Simulation summary

Within r2SCAN+rVV10, the reaction ZrCp(NMe2)3 → Zr(C5H5)(NMe2)2* + NMe2* (dissociative adsorption) on Si(100)-p(2×2), bare, with buckled dimers (1.18 nm² cell) is found to have a zero-point correction to the adsorption energy before reaction of 0.07 eV and a zero-point correction to the reaction energy (from the separated reactants to the product) of 0.06 eV.